Computed values

gas-phase reaction Ni(CH2CHCH2)Cp → NiHCp + CH2CCH2
functional: transition-state theory on ωB97M-V//PBE0-D3(BJ) with Lindemann falloff
remark: this method missed its lab check on main-group rates; the saddle lies below the separated products; unsure, as CCSD(T) disagrees; a bond opens before this saddle, over an unknown barrier; the products need a change of spin
upper-limit log10 k (k in s⁻¹) at 300 °C with 100 Pa of N2 as bath gas: -2.6

gas-phase reaction CH3N(CH3)CH2CH2NCH2 → CH3N(CH3)CH2CH2 + CH2N
functional: a collision-limit estimate on ωB97M(2)//PBE0-D3(BJ) with Lindemann falloff
remark: not checked against measurements
upper-limit log10 k (k in s⁻¹) at 300 °C with 100 Pa of N2 as bath gas: -8.2

the gas-phase reaction SiH3OCH(CH2N(CH3)2)(CH3) → SiH3OCH(CH2NCH3)(CH3) + CH3
functional: a collision-limit estimate on ωB97M-V//PBE0-D3(BJ) with Lindemann falloff
remark: not checked against measurements
upper-limit log10 k (k in s⁻¹) at 300 °C with 100 Pa of N2 as bath gas: -10.1

the gas-phase reaction CH2CCHC(CH2)OH → CH2C(OH)CHCCH + H
functional: a collision-limit estimate on CCSD(T)//PBE0-D3(BJ) with Lindemann falloff
remark: not checked against measurements
upper-limit log10 k (k in s⁻¹) at 300 °C with 100 Pa of N2 as bath gas: -14.8

gas-phase reaction AlH2(Me-amd) → AlH2 + Me-amd, Me-amd: N,N'-dimethylacetamidinate
functional: a collision-limit estimate on CCSD(T)//PBE0-D3(BJ) with Lindemann falloff
remark: not checked against measurements; the program warned about an electronic state
upper-limit log10 k (k in s⁻¹) at 300 °C with 100 Pa of N2 as bath gas: -28.4

gas-phase reaction cyclo[CH2CH2CH2CH2CH2CH2CHCH] → cyclo[CH2CH2CH2CHCH2CH2CHCH] + H
functional: a collision-limit estimate on ωB97M(2)//PBE0-D3(BJ) with Lindemann falloff
remark: not checked against measurements
upper-limit log10 k (k in s⁻¹) at 300 °C with 100 Pa of N2 as bath gas: -18.3

gas-phase reaction Ru(MeCp)2 → Ru(MeCp) + MeCp
functional: a collision-limit estimate on PBE0-D3(BJ) with Lindemann falloff
remark: not checked against measurements
upper-limit log10 k (k in s⁻¹) at 300 °C with 100 Pa of N2 as bath gas: -29.6

gas-phase reaction Al(CH3CH(CH2)CH3)2(CH2CHCH2) → Al(CH3CH(CH2)CH3)(CH2CHCH2)(CH3) + CH3CHCH2
functional: transition-state theory on CCSD(T)//PBE0-D3(BJ) with Lindemann falloff
remark: the same calculation in ωB97M-V missed its lab check on main-group rates; a bond opens before this saddle, over an unknown barrier
upper-limit log10 k (k in s⁻¹) at 300 °C with 100 Pa of N2 as bath gas: -0.7

gas-phase reaction WO2F → WO2 + F
functional: a collision-limit estimate on r2SCAN-D4//PBE0-D3(BJ) with Lindemann falloff
remark: not checked against measurements
upper-limit log10 k (k in s⁻¹) at 300 °C with 100 Pa of N2 as bath gas: -41.8

gas-phase reaction CH3N(CH3)CHCHN(CH3)CH3 → 2 CH3N(CH)CH3
functional: a collision-limit estimate on CCSD(T)//PBE0-D3(BJ) with Lindemann falloff
remark: not checked against measurements
upper-limit log10 k (k in s⁻¹) at 300 °C with 100 Pa of N2 as bath gas: -12.6

gas-phase reaction BH2Br → BH2 + Br
functional: a collision-limit estimate on PBE0-D3(BJ) with Lindemann falloff
remark: not checked against measurements
upper-limit log10 k (k in s⁻¹) at 300 °C with 100 Pa of N2 as bath gas: -28.2

gas-phase reaction Al(N(CH3)2)2(MeCp) → Al(cyclo[C(CH2)CHCHCHCH])(N(CH3)2) + HN(CH3)2
functional: transition-state theory on r2SCAN-D4//PBE0-D3(BJ) with Lindemann falloff
remark: the same calculation in ωB97M-V missed its lab check on main-group rates; the saddle lies below the separated products
upper-limit log10 k (k in s⁻¹) at 300 °C with 100 Pa of N2 as bath gas: -1.7